Calculated properties

1. La3IrPt [C2/m, monoclinic], Fe(Pt), sublattice concentration 1/6: r2SCAN density of states within about 0.4 eV of the Fermi energy 0.703 states/eV per atom
2. Pb5STe4 [C2/m, monoclinic]: r2SCAN theoretical width of the largest electronic gap close to E_F 0.971 eV, theoretical HOMO-LUMO energy gap ΔE_HL 0.971 eV
3. CaIrO4 [C2/c, monoclinic]: PBEsol density of states within about 0.4 eV of the Fermi energy 0.577 states/eV per atom, spin polarization P close to the Fermi level 40.07 %, max. atomic spin moment m_s 0.447 Bohr magnetons
4. Bi2Se2Te [Immm], (100) surface, 10.6 Å film: PBEsol electron affinity 4.62 eV
5. Ca2MgPt4Al3 [P-4m2, tetragonal], neutral V(Ca), 40 atoms per supercell: r2SCAN+SOC density of states within about 0.4 eV of the Fermi energy 0.362 states/eV per atom
6. NbNiSn [F-43m, cubic], (110)-oriented surface, t_film = 6.3 Å: r2SCAN work function 4.58 eV
7. K2MgC2O6 [R-3m, rhombohedral], Na(Mg), sublattice concentration 1/4: MS-PBEl (remark: doubtful: it includes the strain energy of another functional's geometry) substitution energy 3.10 eV
8. zincblende GaP [F-43m, cubic], Bi(P), sublattice concentration 1/16: DSH+SOC theoretical width of the largest electronic gap close to E_F 1.710 eV, theoretical HOMO-LUMO energy gap ΔE_HL 1.710 eV; vs measured: undoped GaP (zincblende, F-43m): band gap = 2.25 eV (indirect)
9. Sr3Ga2P4 [C2/c, monoclinic]: r2SCAN V/N 25.0 Å^3/atom
10. VW2 [I4/mmm, tetragonal], (001)-oriented surface, t_film = 13.9 Å: PBEsol specific surface energy 4.52 J/m2
11. YGa3Al2 [P-3m1, trigonal], (11-20)-oriented surface, t_film = 4.5 Å: r2SCAN+SOC work function 4.12 eV
12. KNa2Au3As2 [R-3m, rhombohedral]: HSE06 (remark: doubtful) electron effective mass 0.19 m_0
13. Mo4C3 [R3m, rhombohedral]: PBEsol (remark: doubtful: the average over energy may be far from the value at the Fermi level itself, and can even change the other way) density of states within about 0.4 eV of the Fermi energy 0.556 states/eV per atom
14. ZrTa4Nb3N8 [P3m1, trigonal]: PBEsol (remark: doubtful) density of states within about 0.4 eV of the Fermi energy 0.249 states/eV per atom
15. AgTaO3 [P4/mbm]: r2SCAN+rVV10 (remark: doubtful: it includes the strain energy of another functional's geometry) ΔE_f -2.29 eV atom⁻¹
16. TaW2 [C2/m], (001) surface, 12.1 Å film: vdW-DF-cx density of states within about 0.2 eV of the Fermi energy 0.666 states/eV per atom
17. CuBiSF2 [Cmcm], (110) surface, 11.0 Å film: r2SCAN+SOC ionization energy 5.76 eV
18. Sr2InNbO6 [P21/c]: r2SCAN+D3(BJ)-ATM theoretical minimum direct band gap 4.429 eV
19. Cu3Au-type PtCu3, Fe(Pt), 11.1% Fe substitution: LDA density of states within about 0.4 eV of the Fermi energy 0.484 states/eV per atom, spin polarization P close to the Fermi level -25.16 %, total spin moment per cell 3.576 Bohr magnetons, max. atomic spin moment m_s 2.719 Bohr magnetons
20. BaMg2Bi2 [I4/mmm, tetragonal], neutral V(Mg), supercell size: 45 atoms, reference: pure elements: r2SCAN (remark: doubtful) E_form 1.61 eV
21. Hf2PdNi3Al2 [P3m1], neutral Ni-on-Al antisite (next to 6 Ni), 32-atom cell, from the pure elements: r2SCAN+rVV10 E_form 1.61 eV
22. Be4B [P4/nmm], Zn substituting for Be (11-fold site), 6.25% Zn: r2SCAN+D4 density of states within about 0.4 eV of the Fermi energy 0.093 states/eV per atom
23. Au6Cu7 [R-3m], (10-11) surface, 12.6 Å film: r2SCAN (remark: doubtful) density of states within about 0.2 eV of the Fermi energy 0.321 states/eV per atom
24. Mo2V2S3Te5 [P3m1, trigonal]: rVV10 density of states within about 0.4 eV of the Fermi energy 0.367 states/eV per atom, spin polarization P close to the Fermi level -17.04 %, max. atomic spin moment m_s 0.897 Bohr magnetons
25. MgLuAlO4 [R3m, rhombohedral], (11-20)-oriented surface, t_film = 5.0 Å: BEEF-vdW ionization energy 5.51 eV
26. Mg2Ga [P63/mmc, hexagonal], (0001)-oriented surface, t_film = 14.4 Å: HSE06 (remark: doubtful: it includes the strain energy of another functional's geometry) specific surface energy 0.59 J/m2
27. Co6Al5Ge [Cmmm, orthorhombic], (010)-oriented surface, t_film = 12.0 Å: BEEF-vdW density of states within about 0.2 eV of the Fermi energy 0.530 states/eV per atom, max. atomic spin moment m_s 0.001 Bohr magnetons
28. Ga5Al3As4Sb4 [Cm, monoclinic]: PET-OMat-S (machine-learned potential) G_Hill 32.40 GPa, Hill-averaged Young's modulus 80.67 GPa, Poisson's ratio ν_H in the Hill approximation 0.245, theoretical Vickers hardness (H_v, empirical model) 4.893 GPa
29. Li4Sr4AsP3 [Pm, monoclinic]: PET-OMAD-S (machine-learned potential) V/N 21.3 Å^3/atom
30. θ-TaN, Ir(Ta), sublattice concentration 1/18: v2-sregTM density of states within about 0.4 eV of the Fermi energy 0.086 states/eV per atom
31. MgAl2Se4 [R-3m], sheet, 1 layer: rVV10 electron affinity 3.99 eV
32. GaAl3Sb4 [P3m1, trigonal], neutral Sb(Ga), supercell size: 32 atoms, reference: pure elements: vdW-DF2 (remark: doubtful: it includes the strain energy of another functional's geometry) E_form 1.95 eV